Computed values

When Pd substituting for Ni in ilmenite NiTiO3 (R-3) (1 in 8) is calculated with LDA+U (remark: not the ground state; doubtful: a missing or small moment may come from starting with too little spin, or none), the net spin moment of the cell is 14.03 μB. When C substituting for N (site 3 of 6) in Sc4In3AlN8 (Pmm2) (1 in 16) is calculated with r2SCAN+D3(BJ)-ATM (remark: doubtful), the net spin moment of the cell is 0.094 μB and the largest spin moment on one atom is 0.028 μB. We ran TASK on Au substituting for Cd (site 2 of 2) in Cd5HgSe6 (P31m) (1 in 15) (remark: doubtful) and found that its net spin moment of the cell is 0.453 μB and its largest spin moment on one atom is 0.103 μB. When Te substituting for I in CaMn2I6 (P-31m) (1 in 18) is calculated with rVV10, the net spin moment of the cell is 29 μB and the largest spin moment on one atom is 4.523 μB. We ran TASK on neutral V_Al in AlGaMgO₄ (C2/m, monoclinic) (periodic cell with 42 atoms) and found that its net spin moment of the cell is 3 μB and its largest spin moment on one atom is 0.653 μB. When a neutral Ni vacancy in σ-Ni2P2O7 (P21/c) (44-atom cell) is calculated with DFT-r2SCAN (remark: not the ground state), the net spin moment of the cell is 15.94 μB and the largest spin moment on one atom is 1.921 μB. We ran mBJ on neutral Pᵢ in Al₃InP₂As₂ (Pm, monoclinic) (periodic cell with 32 atoms) (remark: doubtful) and found that its net spin moment of the cell is 0.333 μB and its largest spin moment on one atom is 0.068 μB. When In_Mg in ordered Mg₀.₅Zn₀.₅S (P4̄m2, tetragonal) (1 of 8 replaced) is calculated with DFT-r2SCAN, the net spin moment of the cell is 0.926 μB and the largest spin moment on one atom is 0.235 μB. We ran DFT-PBEsol on Mn_As in NbAs (I4₁md, tetragonal) (1 of 18 replaced) (remark: doubtful: the moment doesn't fit the electron count, so bands are partly filled on this k-mesh) and found that its net spin moment of the cell is 2.888 μB and its largest spin moment on one atom is 2.721 μB. We ran DFT-r2SCAN on neutral V_Ta in Ta₂O₅ (Cmmm, orthorhombic) (periodic cell with 28 atoms) and found that its net spin moment of the cell is 3 μB and its largest spin moment on one atom is 0.887 μB. We ran DFT-PBEsol on Ti_In in Al₂GaInO₆ (R3̄, rhombohedral) (1 of 4 replaced) and found that its net spin moment of the cell is 0.926 μB and its largest spin moment on one atom is 0.689 μB. We ran DFT (LDA) on neutral Sc_In (site 2 of 2) in In₂ScRbCl₆ (R3, rhombohedral) (periodic cell with 40 atoms) and found that its net spin moment of the cell is 2 μB and its largest spin moment on one atom is 0.738 μB. When V substituting for Al (6-fold site) in delta-Pd2Al3 (P-3m1) (1 in 18) is calculated with DFT-PBEsol (remark: doubtful), the net spin moment of the cell is 2.119 μB. We ran HSE12 on Cu_Ag in SnMnAgSe₄ (Imma, orthorhombic) (1 of 4 replaced) and found that its net spin moment of the cell is 15.02 μB and its largest spin moment on one atom is 4.042 μB. When neutral Srᵢ in NbLaSr₂N₄ (Pmn2₁, orthorhombic) (periodic cell with 32 atoms) is calculated with DFT-r2SCAN (remark: doubtful: the moment doesn't fit the electron count, so bands are partly filled on this k-mesh), the net spin moment of the cell is 1.891 μB and the largest spin moment on one atom is 0.052 μB. We ran r2SCAN+D4 on neutral V_Ag (site 2 of 2) in AgPS₄ (P1̄, triclinic) (periodic cell with 36 atoms) and found that its net spin moment of the cell is 1 μB and its largest spin moment on one atom is 0.232 μB. We ran DFT-r2SCAN on Cl substituting for Se in BeAg2GeSe4 (I-4) (1 in 16) and found that its net spin moment of the cell is 1 μB and its largest spin moment on one atom is 0.221 μB. We ran DFT-r2SCAN on neutral Co_Pt (next to 4 Co and 8 Pt) in Pt₆CoMn (P4/mmm, tetragonal) (periodic cell with 32 atoms) (remark: not the ground state; doubtful) and found that its net spin moment of the cell is 34.49 μB. We ran DFT-PBEsol on neutral V_Ba (site 1 of 3) in ordered BaSe₀.₂₅Te₀.₇₅ (Pmmm, orthorhombic) (periodic cell with 32 atoms) (remark: doubtful) and found that its net spin moment of the cell is 0.251 μB and its largest spin moment on one atom is 0.053 μB. When Ni substituting for Cu in YScCu2O4 (P-3m1) (1 in 8) is calculated with DFT-r2SCAN, the net spin moment of the cell is 0.998 μB and the largest spin moment on one atom is 0.930 μB. We ran DFT-PBEsol on vanadium replacing Cr in CrNaRb₂Cl₆ (Fm3̄m, cubic) (1 of 4 replaced) and found that its net spin moment of the cell is 11 μB and its largest spin moment on one atom is 2.807 μB. When Rh_Sr in tetragonal TiSrO₃ (I4/mcm, tetragonal) (1 of 8 replaced) is calculated with N12, the net spin moment of the cell is 3 μB and the largest spin moment on one atom is 2.181 μB. When neutral Gaᵢ in Ga₂SrB₂O₇ (Cmcm, orthorhombic) (periodic cell with 48 atoms) is calculated with r2SCAN+D3(BJ)-ATM, the net spin moment of the cell is 1 μB and the largest spin moment on one atom is 0.137 μB. We ran DFT-PBEsol on Ti_V in glaserite-type V₂ErK₃O₈ (P3̄m1, trigonal) (25% Ti substitution) and found that its net spin moment of the cell is 7 μB and its largest spin moment on one atom is 3.068 μB. When Sn substituting for P (4-fold site) in Sr2Zn2P3 (P-1) (1 in 12) is calculated with DFT-PBEsol (remark: doubtful), the net spin moment of the cell is 0.211 μB and the largest spin moment on one atom is 0.030 μB. We ran r2SCAN+D3(BJ)-ATM on Au_Mg in TiMgF₆ (R3̄, rhombohedral) (1 of 4 replaced) and found that its net spin moment of the cell is 1 μB and its largest spin moment on one atom is 0.674 μB. We ran DFT-r2SCAN on In_Ge in MgK₂GeS₄ (C2, monoclinic) (1 of 4 replaced) (remark: doubtful) and found that its net spin moment of the cell is 1 μB and its largest spin moment on one atom is 0.123 μB. We ran DFT-r2SCAN on a neutral K-on-In antisite in K2NaInAs2 (C2/c) (24-atom cell) (remark: doubtful: the moment doesn't fit the electron count, so bands are partly filled on this k-mesh) and found that its net spin moment of the cell is 1.69 μB and its largest spin moment on one atom is 0.273 μB. When neutral V_Hf in ordered Hf₀.₅Ti₀.₅O₂ (Pnc2, orthorhombic) (periodic cell with 24 atoms) is calculated with DFT (LDA), the net spin moment of the cell is 0.008 μB and the largest spin moment on one atom is 0.003 μB. We ran LDA+U on Ag_Cu in CuYF₆ (R3̄, rhombohedral) (1 of 4 replaced) and found that its net spin moment of the cell is 5.98 μB and its largest spin moment on one atom is 1.133 μB. When Sn_Sc in thortveitite-type Sc₂Ge₂O₇ (1 of 6 replaced) is calculated with DFT-PBEsol, the net spin moment of the cell is 0.926 μB and the largest spin moment on one atom is 0.206 μB. When Pd substituting for Hf in cubic Hf3N4 (I-43d) (4.17% Pd) is calculated with AM05 (remark: doubtful: the moment doesn't fit the electron count, so bands are partly filled on this k-mesh), the net spin moment of the cell is 0.683 μB and the largest spin moment on one atom is 0.235 μB.